Relaxed structures from a DFT study of Ga on Si's site near the interface of Si3N4 on the polar faces of Al0.25Ga0.75N

They can include metastable forms and reference structures, such as a clean host or a free molecule. Learned potentials proposed many of the starting structures, and made any amorphous part.

A periodic cell (Al20Ga56H21N146Si49, charge -2, net moment 1 μB), relaxed in r2SCAN:
292
Lattice="11.4786 0 0 -0.4415 11.4701 0 -0.3003 -0.2072 23.7841" pbc="T T T"
H 7.202 10.325 0.013
N 10.133 1.194 0.5
N -0.06 6.671 0.616
N 9.12 4.404 0.675
N 6.935 1.981 0.809
N 3.751 2.707 0.821
N 6.019 5.025 0.793
N 2.069 8.894 0.84
N 10.498 9.686 0.833
N 4.262 11.071 0.766
N 0.677 3.471 0.862
N 8.239 7.371 0.919
N 5.182 8.037 0.914
N 1.581 0.408 0.955
N 3.036 5.807 1.047
N 7.412 10.417 0.999
Ga 8.698 2.501 1.223
Al 9.19 10.973 1.31
Ga 6.482 0.273 1.415
Ga 3.311 0.886 1.412
Al 0.34 1.664 1.36
Ga 5.614 3.186 1.38
Ga 2.492 4.078 1.444
Ga 10.902 4.871 1.383
Ga 7.782 5.561 1.431
Ga 1.708 7.05 1.382
Ga 10.069 7.867 1.358
Al 0.781 10.179 1.404
Al 4.712 6.266 1.467
Ga 6.927 8.63 1.529
Ga 3.844 9.329 1.48
N 9.18 10.933 3.237
N 0.314 1.74 3.287
N 8.748 2.513 3.255
N 10.923 4.84 3.314
N 10.047 7.846 3.319
N 0.816 10.069 3.325
N 6.487 0.2 3.372
N 3.452 0.945 3.374
N 5.614 3.316 3.355
N 2.529 4.04 3.409
N 7.785 5.543 3.367
N 4.793 6.33 3.39
N 1.685 7.116 3.393
N 6.903 8.611 3.446
N 3.854 9.316 3.417
Ga 1.647 0.438 3.907
Ga 10.052 1.238 3.938
Ga 6.957 2.012 3.913
Ga 9.164 4.283 3.942
Al 3 5.821 3.891
Ga 10.503 9.649 3.931
Ga 3.859 2.746 3.978
Ga 0.759 3.51 3.959
Al 6.051 5.049 3.968
Ga -0.08 6.604 3.988
Ga 8.282 7.337 3.976
Al 5.176 8.077 4.011
Al 2.096 8.853 3.995
Ga 7.414 10.429 3.963
Ga 4.304 11.138 4.024
N 2.975 5.837 5.839
N 1.67 0.454 5.89
N 10.07 1.222 5.896
N 6.963 1.953 5.897
N 3.871 2.743 5.928
N 0.748 3.539 5.922
N 9.227 4.297 5.901
N 6.084 5.036 5.858
N -0.059 6.554 5.947
N 8.306 7.355 5.917
N 5.167 8.127 5.895
N 2.141 8.851 5.9
N 10.51 9.649 5.886
N 7.397 10.45 5.921
N 4.346 11.124 5.982
Al 6.526 0.21 6.526
Ga 8.737 2.497 6.507
Ga 5.647 3.253 6.527
Ga 2.546 4.047 6.513
Al 10.959 4.797 6.52
Ga 7.85 5.551 6.496
Ga 4.749 6.313 6.508
Al 1.7 7.088 6.48
Ga 10.088 7.869 6.529
Ga 6.953 8.639 6.506
Al 3.872 9.363 6.522
Ga 0.808 10.141 6.546
Ga 9.187 10.913 6.542
Ga 3.431 0.958 6.557
Ga 0.362 1.733 6.551
N 6.531 0.214 8.432
N 8.751 2.5 8.45
N 10.985 4.785 8.417
N 7.819 5.548 8.434
N 1.722 7.089 8.372
N 3.918 9.325 8.412
N 3.417 0.995 8.52
N 0.41 1.696 8.524
N 5.626 3.282 8.488
N 2.607 4.002 8.479
N 4.824 6.311 8.472
N 10.098 7.907 8.472
N 6.941 8.621 8.451
N 0.838 10.184 8.517
N 9.205 10.912 8.494
Ga 9.194 4.308 9.032
Ga -0.043 6.599 9.022
Ga 8.31 7.352 9.021
Al 5.219 8.084 9.03
Ga 10.08 1.234 9.11
Ga 6.978 1.997 9.092
Al 3.896 2.751 9.098
Ga 0.839 3.512 9.133
Al 6.103 5.029 9.056
Ga 3.019 5.811 9.088
Ga 2.149 8.851 9.106
Ga 7.423 10.406 9.087
Ga 4.306 11.131 9.067
Al 1.712 0.447 9.159
Ga 10.552 9.688 9.193
N -0.004 6.64 10.941
N 8.355 7.369 10.928
N 5.225 8.082 10.914
N 3.918 2.755 10.992
N 9.206 4.312 10.95
N 6.14 4.997 10.951
N 2.98 5.841 11.033
N 7.443 10.409 11.045
N 4.278 11.046 11.005
N 1.69 0.444 11.07
N 10.075 1.297 11.05
N 7.055 1.984 11.058
N 0.835 3.491 11.133
N 2.193 8.801 11.066
N 10.564 9.75 11.206
Ga 10.98 4.865 11.532
Ga 6.48 0.171 11.591
Al 0.364 1.697 11.646
Al 8.801 2.585 11.592
Ga 5.679 3.222 11.636
Ga 7.875 5.61 11.611
Ga 4.797 6.271 11.573
Ga 10.112 7.893 11.611
Ga 7.001 8.592 11.567
Al 3.942 9.264 11.604
Ga 3.474 0.959 11.711
Al 1.683 7.069 11.673
Ga 2.633 4.053 11.784
Ga 9.143 11.028 11.771
Ga 0.957 10.112 11.864
H 0.25 1.467 13.215
H 3.642 1.095 13.272
N 6.154 0.054 13.423
N 8.978 2.963 13.394
N 10.826 5.21 13.444
N 7.02 8.284 13.447
N 8.106 5.758 13.525
N 5.055 6.122 13.466
N 1.422 7.155 13.537
N 10.02 7.812 13.499
N 4.091 8.704 13.539
N 3.039 4.281 13.632
N 5.637 3.145 13.727
N 9.075 0.004 13.793
N 1.604 9.831 13.777
H 6.617 3.397 13.914
H 0.022 4.538 13.865
H 4.284 9.636 13.945
Si 9.202 4.574 13.977
Si 8.427 7.409 14.026
Si 5.525 7.637 14.049
Si -0.18 6.84 14.129
H 0.543 2.655 14.229
Si 4.624 4.661 14.233
Si 2.413 8.348 14.307
H 9.38 10.977 14.349
Si 5.702 1.374 14.481
Si 7.016 11.2 14.487
Si 8.916 1.739 14.579
N 0.63 3.417 14.911
Si 2.239 3.932 15.091
Si 0.915 10.588 15.078
N 7.342 1.399 15.163
N 1.567 0.786 15.354
N 10.688 10.631 15.479
N 9.336 4.324 15.637
N 4.723 0.484 15.735
N 10.203 1.847 15.73
N 3.393 2.736 15.685
N 5.719 7.692 15.749
N 8.496 7.829 15.724
N 6.64 10.195 15.783
N -0.33 6.775 15.873
Si 10.754 3.457 16.023
N 4.773 4.81 15.968
N 2.846 8.081 15.981
Si -0.055 0.771 16.128
Si 3.076 1.163 16.102
N 2.07 5.34 16.155
H 9.127 5.037 16.331
Si 7.083 8.6 16.3
Si 4.397 7.958 16.742
N 1.274 9.977 16.693
Si 9.82 7.492 16.784
Si 5.31 10.89 16.778
Si 4.522 3.329 16.86
H 6.464 2.141 16.995
Si 0.637 5.781 16.994
Si 3.506 5.407 17.067
Si -0.377 10.141 17.107
N -0.068 4.171 17.399
Si 2.521 9.194 17.442
N 4.26 9.614 17.362
N 5.675 2.37 17.603
H 6.844 6.149 17.685
N -0.132 0.25 17.819
N 2.722 1.269 17.764
N 10.306 8.86 17.766
N 9.415 6.302 17.928
N 4.109 6.731 17.935
N 6.855 0.158 18.036
N 3.417 3.98 18.039
N 7.125 8.826 17.992
H 2.122 0.544 18.138
N 0.654 6.697 18.474
Si 2.541 2.681 18.745
Si 7.918 5.869 18.668
Si 7.404 10.41 18.72
N 9.84 2.267 18.88
H 8.901 2.678 18.913
Si 5.906 1.302 19.03
Si 11.041 3.523 18.985
N 2.083 8.907 19.149
Si 10.365 0.681 19.227
N 8.104 4.334 19.227
Si 10.586 6.307 19.23
N 9.01 10.653 19.314
N 0.953 2.568 19.46
Si 6.577 8.187 19.544
Si 10.124 9.221 19.472
Si 4.331 6.449 19.707
N 4.946 -0.003 19.812
Si 1.595 7.339 19.827
N 11.006 4.867 19.993
N 3.533 2.374 20.092
N 5.295 4.982 20.089
N 7.5 6.889 20.081
N 9.929 7.673 20.12
N 4.968 8.05 20.064
N 6.665 9.833 20.157
N 6.166 2.518 20.273
Si 6.928 4.087 20.315
N 2.776 6.27 20.325
N 2.113 0.26 20.406
N -0.047 9.847 20.439
Si 1.705 10.041 20.441
Si 4.682 3.458 20.606
Si 4.803 9.782 20.634
Si 3.714 0.777 20.655
Ga 1.57 4.768 20.737
Si 1.031 1.507 20.862
N 10.916 0.85 21.044
H -0.438 10.64 20.965
Si 8.7 7.368 21.279
H 0.072 8.246 21.418
N 0.651 7.414 21.496
N 3.154 9.855 21.523
Si 7.273 10.118 21.757
N 8.322 0.315 22.014
N 7.242 4.325 22.077
N 8.245 8.776 22.133
N 9.488 6.032 22.233
H 7.504 0.845 22.332
N 4.012 0.944 22.343
N 1.575 2.332 22.308
N 4.392 3.687 22.302
N 5.537 10.178 22.257
Si 9.768 1.253 22.363
N 10.039 3.025 22.387
N 0.741 4.908 22.475
H 5.381 6.165 22.457
Si -0.227 6.266 22.543
Si 8.883 4.405 22.655
Si 5.679 4.761 22.811
Si 4.027 10.825 22.785
Si 3.33 2.42 22.868
Si 0.29 3.371 22.896
H 1.832 8.645 23.6
H 10.128 9.434 23.593
H 7.917 7.303 23.687
H 4.907 7.87 23.676

A periodic cell (Al20Ga56H21N146Si49, net moment 1 μB), relaxed in r2SCAN:
292
Lattice="11.4786 0 0 -0.4415 11.4701 0 -0.3003 -0.2072 23.7841" pbc="T T T"
H 7.199 10.318 0.002
N 10.145 1.183 0.493
N 2.994 5.906 0.626
N 9.098 4.361 0.696
N 4.263 11.078 0.727
N 6.925 1.972 0.775
N 3.76 2.732 0.78
N 0.693 3.478 0.815
N 6.006 5.03 0.771
N -0.152 6.563 0.849
N 1.579 0.403 0.933
N 8.222 7.366 0.946
N 5.174 8.067 0.877
N 2.052 8.914 0.943
N 10.493 9.654 0.874
N 7.413 10.415 0.987
Ga 8.683 2.467 1.234
Al 0.354 1.667 1.346
Al 9.194 10.96 1.317
Ga 6.481 0.269 1.409
Ga 3.304 0.895 1.389
Ga 5.619 3.176 1.376
Ga 2.492 4.123 1.353
Ga 7.777 5.554 1.449
Al 4.68 6.298 1.371
Ga 1.656 7.083 1.433
Al 0.762 10.19 1.448
Ga 10.866 4.777 1.47
Ga 10.028 7.865 1.465
Ga 6.918 8.635 1.536
Ga 3.833 9.356 1.482
N 9.17 10.933 3.241
N 3.444 0.961 3.349
N 0.315 1.748 3.272
N 8.733 2.503 3.254
N 5.609 3.317 3.334
N 2.533 4.1 3.316
N 4.726 6.324 3.3
N 6.476 0.2 3.359
N 10.9 4.804 3.374
N 7.765 5.542 3.373
N 1.695 7.089 3.394
N 10.029 7.849 3.392
N 6.884 8.606 3.446
N 3.845 9.329 3.413
N 0.798 10.079 3.356
Ga 1.643 0.447 3.916
Ga 10.05 1.24 3.939
Ga 6.945 2.006 3.919
Ga 3.848 2.764 3.944
Al 6.02 5.056 3.942
Ga 0.771 3.509 3.957
Ga 9.132 4.267 3.974
Al 2.989 5.825 3.961
Ga -0.096 6.585 4.007
Ga 8.256 7.335 4.006
Al 5.151 8.078 3.992
Al 2.089 8.859 3.996
Ga 10.488 9.661 3.968
Ga 7.401 10.43 3.967
Ga 4.295 11.151 4.022
N 6.061 5.048 5.834
N 1.666 0.459 5.888
N 10.063 1.227 5.894
N 6.949 1.957 5.893
N 3.856 2.755 5.895
N 0.756 3.541 5.913
N 9.208 4.296 5.918
N 2.968 5.835 5.861
N 8.288 7.354 5.934
N 5.153 8.119 5.876
N 2.132 8.845 5.896
N 10.499 9.654 5.91
N 7.385 10.451 5.92
N -0.063 6.553 5.955
N 4.336 11.129 5.975
Al 6.514 0.213 6.527
Ga 3.426 0.967 6.548
Ga 8.724 2.494 6.514
Ga 5.632 3.261 6.515
Ga 2.541 4.041 6.533
Al 10.952 4.793 6.52
Ga 7.828 5.551 6.505
Ga 4.746 6.318 6.525
Al 1.688 7.092 6.496
Ga 10.075 7.869 6.537
Ga 6.936 8.642 6.509
Al 3.864 9.363 6.516
Ga 0.803 10.145 6.548
Ga 9.174 10.919 6.549
Ga 0.356 1.735 6.55
N 6.524 0.217 8.432
N 10.98 4.783 8.416
N 7.807 5.55 8.441
N 1.716 7.09 8.381
N 3.916 9.325 8.406
N 3.413 1.002 8.51
N 0.404 1.7 8.519
N 8.741 2.501 8.452
N 5.617 3.288 8.479
N 2.603 4.003 8.487
N 4.818 6.315 8.479
N 10.088 7.904 8.477
N 6.93 8.624 8.453
N 0.836 10.187 8.517
N 9.195 10.915 8.496
Ga 9.186 4.31 9.028
Ga -0.051 6.598 9.021
Ga 8.299 7.355 9.026
Al 5.214 8.088 9.038
Al 1.709 0.453 9.15
Ga 10.074 1.236 9.104
Ga 6.968 2.002 9.088
Al 3.894 2.752 9.098
Ga 0.832 3.512 9.132
Al 6.094 5.03 9.063
Ga 3.015 5.813 9.091
Ga 2.148 8.854 9.101
Ga 7.414 10.406 9.087
Ga 4.298 11.134 9.058
Ga 10.546 9.689 9.181
N -0.007 6.643 10.941
N 8.347 7.375 10.938
N 5.225 8.083 10.926
N 10.071 1.3 11.043
N 3.919 2.756 10.992
N 9.201 4.316 10.95
N 6.132 5.002 10.961
N 2.98 5.843 11.037
N 7.437 10.407 11.048
N 4.272 11.05 10.998
N 1.691 0.453 11.063
N 7.048 1.99 11.06
N 0.832 3.492 11.133
N 2.196 8.803 11.062
N 10.562 9.751 11.196
Ga 10.977 4.866 11.52
Ga 6.475 0.174 11.575
Al 0.358 1.698 11.636
Al 8.798 2.585 11.583
Ga 5.676 3.228 11.636
Ga 7.873 5.613 11.605
Ga 4.792 6.275 11.582
Ga 10.11 7.899 11.603
Ga 6.996 8.595 11.582
Al 3.943 9.272 11.596
Ga 3.474 0.963 11.705
Al 1.682 7.073 11.659
Ga 9.144 11.028 11.748
Ga 2.631 4.053 11.766
Ga 0.953 10.119 11.827
H 0.232 1.452 13.205
H 3.669 1.107 13.271
N 6.145 0.045 13.41
N 8.983 2.956 13.391
N 10.825 5.212 13.436
N 8.104 5.759 13.526
N 5.043 6.124 13.488
N 1.429 7.166 13.531
N 10.026 7.816 13.499
N 7.016 8.281 13.481
N 3.041 4.266 13.621
N 4.1 8.712 13.551
N 1.602 9.856 13.746
N 9.077 -0.001 13.773
N 5.637 3.157 13.754
H 0.02 4.535 13.849
H 6.618 3.411 13.932
H 4.298 9.651 13.937
Si 9.201 4.571 13.962
Si 8.438 7.403 14.026
Si -0.173 6.837 14.106
Si 5.523 7.629 14.072
H 0.506 2.638 14.196
Si 4.612 4.665 14.245
Si 2.409 8.376 14.271
H 9.374 10.97 14.331
Si 5.702 1.373 14.46
Si 7.019 11.189 14.452
Si 8.91 1.721 14.56
N 0.607 3.393 14.887
Si 2.223 3.892 15.05
Si 0.902 10.64 15.02
N 7.338 1.381 15.149
N 1.552 0.833 15.327
N 10.687 10.629 15.491
N 9.326 4.317 15.626
N 4.737 0.498 15.739
N 10.175 1.819 15.741
N 3.409 2.753 15.692
N 8.524 7.822 15.735
N 5.723 7.65 15.808
N 6.663 10.179 15.757
N -0.317 6.751 15.859
Si 10.726 3.421 15.996
N 4.747 4.86 16.014
N 2.842 8.12 15.967
Si -0.059 0.773 16.139
Si 3.074 1.175 16.089
N 2.039 5.298 16.106
H 9.132 5.044 16.304
Si 7.109 8.595 16.295
N 1.32 10.073 16.624
Si 4.371 7.984 16.726
Si 5.378 10.919 16.743
Si 9.871 7.506 16.775
H 6.47 2.166 16.947
Si 4.525 3.346 16.877
Si 0.596 5.674 16.925
Si 3.428 5.375 17.055
Si -0.319 10.144 17.104
Si 2.592 9.34 17.319
N 4.327 9.641 17.319
N -0.093 4.102 17.387
N 5.704 2.388 17.59
H 6.921 6.141 17.724
N -0.081 0.238 17.839
N 2.704 1.289 17.751
N 10.462 8.813 17.8
N 6.945 0.169 18.014
N 9.512 6.346 17.954
N 7.208 8.838 17.981
H 2.084 0.575 18.113
N 3.409 3.995 18.063
N 3.771 6.772 18.062
N 0.799 6.464 18.474
Si 2.529 2.691 18.741
Si 8.03 5.898 18.684
Si 7.497 10.416 18.703
N 9.852 2.171 18.896
H 8.899 2.52 18.877
Si 5.974 1.301 18.989
Si 11.005 3.46 18.978
N 2.194 8.92 18.979
Si 2.214 7.191 19.113
N 8.189 4.335 19.223
Si 10.423 0.611 19.268
Si 10.684 6.298 19.258
N 9.11 10.57 19.34
N 0.979 2.67 19.506
Si 6.708 8.213 19.536
Si 10.273 9.158 19.517
N 5.002 0.019 19.766
Si 4.493 6.437 19.882
N 10.572 4.773 19.977
N 5.102 8.039 20.034
N 3.556 2.404 20.071
N 5.397 4.972 20.068
N 7.642 6.925 20.078
N 6.733 9.864 20.139
N 6.224 2.515 20.241
N 10.152 7.611 20.244
Si 7.019 4.053 20.332
N 2.162 0.254 20.354
Si 1.812 10.007 20.36
N 2.893 6.409 20.498
N 0.105 9.757 20.477
Si 3.754 0.792 20.605
Si 4.744 3.44 20.573
Si 4.894 9.82 20.602
Si 1.084 1.523 20.852
H -0.269 10.53 21.043
N 10.987 0.819 21.053
Si 8.801 7.379 21.321
N 3.237 9.834 21.439
Si 7.342 10.142 21.747
H 0.526 8.23 21.751
N 8.367 0.334 21.984
N 7.267 4.287 22.075
N 8.324 8.808 22.106
Ga 2.088 6.107 22.213
N 5.591 10.194 22.229
N 4.049 0.948 22.296
H 7.551 0.86 22.315
N 1.62 2.369 22.283
N 4.4 3.72 22.25
Si 9.815 1.242 22.37
N 10.056 3.016 22.376
N 0.586 4.968 22.413
N 9.413 6.044 22.361
H 5.425 6.149 22.425
N 0.72 7.495 22.419
Si 8.889 4.368 22.7
Si 3.35 2.418 22.831
Si 0.304 3.391 22.832
Si 5.715 4.739 22.808
Si -0.402 6.289 22.848
Si 4.068 10.83 22.753
H 4.927 7.961 23.644
H 10.155 9.375 23.633
H 7.942 7.274 23.714
H 1.669 8.605 23.704

A periodic cell (Al20Ga56H21N146Si49, charge +1), relaxed in r2SCAN:
292
Lattice="11.4786 0 0 -0.4415 11.4701 0 -0.3003 -0.2072 23.7841" pbc="T T T"
H 7.219 10.317 0.001
N 10.155 1.194 0.49
N 3.002 5.917 0.592
N 9.121 4.37 0.726
N 4.269 11.095 0.717
N 6.94 1.982 0.765
N 3.782 2.753 0.756
N 0.712 3.5 0.804
N 6.02 5.04 0.77
N -0.135 6.571 0.836
N 1.589 0.418 0.918
N 5.185 8.08 0.871
N 2.065 8.928 0.938
N 10.505 9.665 0.871
N 8.234 7.374 0.951
N 7.423 10.424 0.987
Al 0.367 1.682 1.344
Ga 8.692 2.474 1.255
Al 9.205 10.967 1.322
Ga 6.492 0.28 1.408
Ga 3.312 0.913 1.383
Ga 5.635 3.183 1.382
Ga 2.511 4.129 1.351
Al 4.69 6.312 1.365
Ga 1.667 7.101 1.43
Al 0.775 10.206 1.447
Ga 10.891 4.792 1.485
Ga 7.789 5.568 1.465
Ga 10.043 7.875 1.467
Ga 6.928 8.644 1.543
Ga 3.845 9.371 1.482
N 9.179 10.942 3.242
N 3.452 0.974 3.341
N 0.325 1.76 3.266
N 8.741 2.51 3.26
N 5.619 3.325 3.333
N 2.544 4.111 3.308
N 4.732 6.332 3.291
N 6.484 0.21 3.356
N 10.913 4.814 3.381
N 7.773 5.55 3.381
N 1.706 7.098 3.387
N 10.04 7.857 3.39
N 6.893 8.614 3.448
N 3.854 9.341 3.41
N 0.808 10.092 3.353
Ga 1.652 0.458 3.918
Ga 10.061 1.247 3.945
Ga 6.952 2.013 3.928
Ga 3.857 2.773 3.946
Al 6.026 5.065 3.945
Ga 0.782 3.517 3.962
Ga 9.142 4.275 3.981
Al 2.997 5.834 3.963
Ga -0.085 6.596 4.013
Ga 8.267 7.346 4.013
Al 5.158 8.088 3.993
Al 2.098 8.87 3.995
Ga 10.498 9.671 3.971
Ga 7.408 10.439 3.971
Ga 4.302 11.162 4.022
N 6.065 5.055 5.836
N 1.672 0.467 5.888
N 10.07 1.233 5.897
N 6.954 1.963 5.897
N 3.861 2.762 5.895
N 0.763 3.547 5.915
N 9.214 4.303 5.922
N 2.973 5.842 5.86
N 8.294 7.361 5.938
N 5.157 8.125 5.876
N 2.137 8.852 5.895
N 10.506 9.661 5.911
N 7.389 10.458 5.922
N -0.057 6.56 5.958
N 4.34 11.136 5.974
Al 6.518 0.219 6.53
Ga 8.73 2.499 6.518
Ga 5.636 3.268 6.519
Ga 2.547 4.048 6.536
Al 10.958 4.799 6.523
Ga 7.833 5.558 6.508
Ga 4.75 6.325 6.528
Al 1.694 7.099 6.5
Ga 10.081 7.876 6.541
Ga 6.94 8.648 6.511
Al 3.868 9.369 6.516
Ga 3.43 0.974 6.551
Ga 0.362 1.741 6.555
Ga 0.809 10.152 6.551
Ga 9.179 10.924 6.551
N 6.525 0.22 8.435
N 10.982 4.787 8.421
N 7.809 5.555 8.444
N 1.718 7.095 8.385
N 3.917 9.33 8.408
N 3.415 1.008 8.513
N 0.406 1.703 8.524
N 8.743 2.504 8.457
N 5.618 3.292 8.482
N 2.604 4.008 8.49
N 4.819 6.319 8.482
N 10.091 7.908 8.482
N 6.932 8.627 8.456
N 0.839 10.193 8.521
N 9.197 10.917 8.5
Ga 9.187 4.313 9.03
Ga -0.049 6.602 9.025
Ga 8.302 7.36 9.028
Al 5.215 8.092 9.039
Ga 10.076 1.239 9.105
Ga 6.969 2.005 9.089
Al 3.894 2.757 9.101
Ga 0.833 3.515 9.133
Al 6.096 5.035 9.063
Ga 3.016 5.817 9.093
Ga 2.15 8.858 9.103
Ga 7.415 10.409 9.086
Ga 4.298 11.138 9.057
Al 1.712 0.458 9.155
Ga 10.549 9.692 9.182
N -0.008 6.643 10.947
N 8.348 7.379 10.944
N 5.223 8.084 10.929
N 10.07 1.3 11.047
N 3.915 2.761 10.998
N 9.198 4.315 10.956
N 6.131 5.005 10.961
N 2.978 5.843 11.041
N 7.433 10.408 11.05
N 4.267 11.052 10.999
N 1.694 0.458 11.076
N 7.044 1.989 11.066
N 0.828 3.493 11.137
N 2.194 8.804 11.068
N 10.563 9.752 11.202
Ga 10.975 4.867 11.518
Ga 6.469 0.173 11.573
Al 0.356 1.701 11.64
Al 8.795 2.583 11.582
Ga 5.674 3.232 11.634
Ga 7.87 5.615 11.6
Ga 4.79 6.275 11.578
Ga 10.112 7.899 11.608
Ga 6.992 8.597 11.582
Al 3.94 9.273 11.597
Ga 3.479 0.967 11.706
Al 1.681 7.072 11.662
Ga 9.141 11.026 11.739
Ga 2.623 4.055 11.767
Ga 0.952 10.12 11.827
H 0.226 1.462 13.212
H 3.719 1.128 13.281
N 6.118 0.026 13.408
N 8.978 2.946 13.396
N 10.82 5.203 13.443
N 8.098 5.758 13.525
N 5.033 6.116 13.488
N 1.429 7.156 13.541
N 10.03 7.808 13.509
N 7.009 8.277 13.485
N 3.015 4.267 13.634
N 4.097 8.702 13.562
N 9.054 -0.007 13.779
N 5.614 3.155 13.758
H 0.012 4.522 13.845
N 1.608 9.85 13.755
H 6.594 3.402 13.945
H 4.297 9.645 13.94
Si 9.189 4.565 13.953
Si 8.435 7.402 14.018
Si -0.171 6.823 14.112
Si 5.517 7.618 14.072
H 0.49 2.624 14.199
Si 4.592 4.661 14.242
Si 2.409 8.367 14.275
H 9.348 10.955 14.328
Si 5.655 1.359 14.443
Si 6.991 11.182 14.448
Si 8.881 1.706 14.556
N 0.588 3.373 14.901
Si 0.907 10.634 15.026
N 7.303 1.375 15.141
Si 2.203 3.882 15.06
N 1.532 0.829 15.336
N 10.69 10.606 15.503
N 9.299 4.307 15.623
N 3.393 2.749 15.704
N 8.521 7.838 15.728
N 4.706 0.487 15.755
N 10.137 1.797 15.765
N 5.72 7.631 15.817
N 6.634 10.171 15.751
N -0.319 6.732 15.881
Si 10.697 3.402 15.978
N 4.722 4.864 16.014
N 2.833 8.092 15.979
Si -0.078 0.755 16.139
Si 3.044 1.177 16.112
N 1.998 5.267 16.146
H 9.135 5.06 16.279
Si 7.096 8.596 16.283
N 1.339 10.082 16.639
Si 4.366 7.97 16.731
Si 5.353 10.904 16.738
Si 9.872 7.529 16.753
H 6.428 2.132 16.881
Si 4.511 3.348 16.878
Si 0.553 5.63 16.961
Si 3.411 5.375 17.057
Si -0.3 10.132 17.111
Si 2.582 9.303 17.335
N 4.317 9.621 17.339
N -0.167 4.06 17.405
N 5.713 2.393 17.569
H 6.89 5.904 17.739
N -0.09 0.216 17.846
N 2.64 1.331 17.766
N 10.494 8.793 17.81
N 9.472 6.383 17.926
N 6.963 0.164 17.992
N 7.199 8.824 17.976
H 2.041 0.606 18.136
N 3.416 4.008 18.079
N 3.756 6.759 18.079
H 8.994 2.155 18.265
N 0.741 6.329 18.584
Si 8.018 5.976 18.682
Si 7.502 10.406 18.691
Si 2.502 2.731 18.762
N 9.755 2.076 18.927
Si 6.009 1.304 18.959
Si 10.891 3.381 18.961
N 2.153 8.869 18.99
Si 2.188 7.136 19.165
Si 10.428 0.547 19.289
Si 10.585 6.26 19.264
N 8.524 4.503 19.446
N 9.112 10.52 19.352
N 0.926 2.742 19.549
Si 6.681 8.25 19.541
Si 10.283 9.128 19.52
N 5.011 0.05 19.747
N 10.015 4.664 19.813
Si 4.522 6.435 19.875
N 5.528 4.985 20.019
N 5.086 8.053 20.034
N 3.59 2.434 20.055
N 7.62 6.964 20.07
N 6.723 9.888 20.131
N 6.326 2.548 20.177
N 2.155 0.277 20.337
N 10.14 7.582 20.259
Si 7.161 4.036 20.404
Si 1.804 10.016 20.354
Si 4.817 3.463 20.525
N 2.931 6.357 20.522
N 0.1 9.752 20.486
Si 3.756 0.814 20.585
Si 4.884 9.846 20.594
Si 1.073 1.538 20.863
N 10.977 0.83 21.045
H -0.285 10.504 21.069
Si 8.781 7.39 21.342
N 3.233 9.862 21.418
Si 7.331 10.16 21.746
H 0.569 8.237 21.75
N 8.364 0.343 21.994
N 7.312 4.262 22.119
N 8.305 8.819 22.104
N 4.452 3.73 22.207
N 5.583 10.209 22.217
N 4.062 0.966 22.273
N 1.636 2.386 22.276
N 0.564 4.976 22.336
Ga 2.118 6.089 22.258
H 7.555 0.861 22.354
Si 9.81 1.25 22.387
N 10.07 3.025 22.378
H 5.494 6.147 22.401
N 9.415 6.052 22.364
N 0.751 7.497 22.415
Si 4.069 10.851 22.749
Si 3.377 2.441 22.808
Si 0.319 3.408 22.827
Si 8.924 4.373 22.752
Si 5.744 4.739 22.816
Si -0.388 6.305 22.836
H 4.94 7.979 23.639
H 10.172 9.389 23.632
H 7.944 7.28 23.72
H 1.684 8.62 23.7
